Calculated properties

Crystal  Space group  System  Functional  Remark  Result
the reaction Al(CH3CH(CH2)CH3)3Cl* → Al(CH3CH(CH2)CH3)3* + Cl* on Al/Cu-terminated η2-CuAl(001) (axes b < c < a)  -  -  rev-vdW-DF2  this method puts whole depositions too far uphill; a pose with a barely broken bond is lower  energy change of the surface reaction, each species adsorbed on its own -0.10 eV
Si(100)-2×1 surface saturated with H–Si–Si–OH dimers, all oriented the same way within a row  -  C atom (in C10H10Ni; bonded to H and 2 C, and to Si of the surface; one of 2 alike) of reacted NiCp2 (inserted into a surface Si-Si bond), adsorption density 0.85 nm⁻²  r2SCAN ΔSCF on r2SCAN+rVV10 geometries  its lab check passed, but had no case like this; the surface is metastable, as it has a lower form; other products may be lower  C 1s binding energy (referenced to the vacuum level of the adsorbate-free surface, calibrated to one measured line) 288.68 eV
wurtzite GaN  -  complex of a S-for-N substitution and a Fe-for-Ga substitution (S_{N}–Fe_{Ga}), charge 0, Cs symmetry, atom: the defect's S, with 3 Ga and 1 Fe as neighbours  DFT (r2SCAN)  -  ωE (stiffest axis, all other atoms clamped) 384 cm-1; Einstein wavenumber along the intermediate principal axis (all other atoms fixed) 376 cm-1; lowest vibrational wavenumber from the single-atom partial Hessian (all other atoms frozen) 362 cm-1
the gas-phase protolysis WBr3I2 + HI → WBr2I3 + HBr  -  -  transition-state theory with Eckart tunneling on ωB97M-V//ωB97X-D3(BJ)  this method missed its lab check on rates; strong spin-orbit coupling is left out  common logarithm of the high-pressure limiting rate coefficient in cm³ molecule⁻¹ s⁻¹ at 100 °C -18.1; common logarithm of the high-pressure limiting rate coefficient in cm³ molecule⁻¹ s⁻¹ at 200 °C -17.2; common logarithm of the high-pressure limiting rate coefficient in cm³ molecule⁻¹ s⁻¹ at 300 °C -16.6; common logarithm of the high-pressure limiting rate coefficient in cm³ molecule⁻¹ s⁻¹ at 400 °C -16.2
amorphous multicomponent oxide with In, Ga and Zn cations in a mole ratio of 1:4:1  -  Ga atom (with a share of the trapped electrons; neighbours O at 1.96, 2.05, 2.05 and 2.16 Å; nearest metal Ga at 2.88 Å; 1.78 Å from the defect) at an O vacancy (charge 0; the missing O was bonded to 1 In and 2 Ga; nearest metals Ga at 1.8 Å, In at 1.8 Å, Ga at 2.6 Å, Ga at 3.3 Å and Ga at 3.3 Å)  HSE06 on r2SCAN geometries  such values missed their lab check; a learned potential made the glass  ⁷¹Ga NMR quadrupolar coupling parameter C_Q -6.3 MHz; electric-field-gradient (EFG) asymmetry η 0.83
Ti2AlC  P63/mmc  P trapped at a vacancy of C, P next to 6 Ti, including the vacancy's formation, P taken from P2 gas, removed C referred to the pure element  RPBE on rescaled r2SCAN geometries  not checked against measurements  solution energy E_sol excluding zero-point energy 0.42 eV; zero-point-corrected dissolution energy (zero-point term from r²SCAN) 0.48 eV
chlorinated monoclinic HfO2(-111) surface at a Cl coverage of 9.2 nm⁻²  -  ligand transfer Cl* + Htfac → tfac* + HCl (tfac = trifluoroacetylacetonate), which hands tfac to a top Hf atom (originally bonded to 4 O and 3 Cl), surface area of 1.31 nm² per cell  r2SCAN+rVV10  includes the strain of a crowded layer  zero-point correction to the activation barrier from the adsorbed state -0.12 eV; ZPE(TS) − ZPE(separated reactants) -0.09 eV; ΔZPE_ads (before reaction) 0.02 eV
SiO2 on strained Si0.5Ge0.5(001), lattice-matched in-plane to Si  -  Si dangling bond (backed by two Si and one Ge, a centre of the Pb family) near the interface, 0.9 Å into the Si0.5Ge0.5 from interface 1, total charge 0, reaction: Si-H + HF → Si-F + H2  HSE06 + transition-state theory with a kT/h prefactor  one path at one site in one model; the products have a lower arrangement; not checked against measurements  log10 of the ZPE-corrected reverse rate constant in s⁻¹ at 125 °C -11.7; log10 of the ZPE-corrected reverse rate constant in s⁻¹ at 400 °C -1.4